At the r2SCAN on HSE06 geometries level, a scandium substitutional on lanthanum in hexagonal La2O3 in P-3m1, No. 164 (charge -1, spin 1/2, about Cs symmetry, nucleus: La with 7 O at 2.39 to 2.84 Å, 3.75 Å from the atom with the most spin, mean of 2 alike) (remark: the cell is far too small for this state) shows an integrated spin magnetization in the atom's Voronoi volume of 0.092 electrons. At the r2SCAN on HSE06 geometries level, a vacancy on the boron sublattice in hexagonal BN (at the measured lattice, charge 0, spin 1/2, about C2v symmetry, nucleus: N with 3 B at 1.44 to 1.45 Å, 2.38 Å from the atom with the most spin, mean of 4 alike) (remark: may be spin-contaminated) shows an integrated spin magnetization in the atom's Voronoi volume of 0.045 electrons. According to PBEsol on HSE06 geometries, a nitrogen self-interstitial next to a phosphorus substitutional on nitrogen in hexagonal GaN (charge 0, spin 1/2, about Cs symmetry, nucleus: P with 1 N at 1.61 Å and 4 Ga at 2.17 to 2.67 Å, part of the defect and with the most spin) has an integrated spin magnetization in the atom's Voronoi volume of 0.538 electrons. According to r2SCAN on HSE06 geometries, a sulfur substitutional on oxygen next to a lutetium substitutional on hafnium in monoclinic HfO2 in P21/c, No. 14 (charge 0, spin 1/2, on the O site with 3 Hf at a mean 2.08 Å, about C1 symmetry, nucleus: Hf with 6 O at 2.05 to 2.23 Å and 1 S at 2.44 Å, 2.44 Å from the atom with the most spin) (remark: this charge is never the stable one) has an integrated spin magnetization in the atom's Voronoi volume of 0.011 electrons. According to PBEsol on HSE06 geometries, a mercury substitutional on silicon in α-quartz SiO2 in P3221, No. 154 (charge +1, spin 3/2, about C1 symmetry, nucleus: Hg with 2 O at 1.93 to 1.98 Å, part of the defect, 2.49 Å from the atom with the most spin) (remark: a lower, rearranged state exists; the ground state is unsure) has an integrated spin magnetization in the atom's Voronoi volume of 0.153 electrons. At the r2SCAN on HSE06 geometries level, a substitutional magnesium impurity next to a substitutional aluminum impurity in cubic diamond (C) (charge +1, spin 1, about C3v symmetry, nucleus: C with 4 C at 1.53 to 1.54 Å, 2.39 Å from the atom with the most spin, mean of 6 alike) shows an integrated spin magnetization in the atom's Voronoi volume of 0.034 electrons. At the PBEsol on HSE06 geometries level, Ga on Si's site next to interstitial Cr in diamond cubic Si in Fd-3m (charge 0, spin 5/2, about C3v symmetry, nucleus: Si with 4 Si at 2.35 to 2.42 Å and 1 Cr at 2.76 Å, 2.76 Å from the atom with the most spin, mean of 3 alike) shows an integrated spin magnetization in the atom's Voronoi volume of 0.071 electrons. According to PBEsol on HSE06 geometries, a titanium substitutional on silicon next to a phosphorus substitutional on carbon in 4H-SiC in P63mc, No. 186 (4H polytype, charge 0, spin 1/2, on the quasi-cubic site of C and the quasi-cubic site of Si, about Cs symmetry, nucleus: Si with 4 C at 1.84 to 1.94 Å, 2.69 Å from the atom with the most spin, mean of 2 alike) (remark: not fully relaxed) has an integrated spin magnetization in the atom's Voronoi volume of 0.029 electrons.